Computed values

| crystal | symmetry | case | functional | remark | number of unpaired spins in charge state +1 | number of unpaired spins in charge state 0 | number of unpaired spins in charge state -1 |
|---|---|---|---|---|---|---|---|
| delafossite LaCuO2 | R-3m | interstitial Cu | r2SCAN with HSE06 band edges | further charges may be stable | 0.00 | 1 | 0.00 |